half-Heusler ZrCoSb (F-43m)
functional: r2SCAN
mean Bader basin volume (Zr): 14.6 Å³
mean Bader basin volume (Co): 15.7 Å³
mean Bader basin volume (Sb): 25.5 Å³

orthorhombic Cs2AuTaS4 (Fddd, #70)
functional: r2SCAN+rVV10
mean Bader basin volume (Cs): 38.2 Å³
mean Bader basin volume (Au): 25.4 Å³
mean Bader basin volume (Ta): 13.9 Å³
mean Bader basin volume (S): 33.5 Å³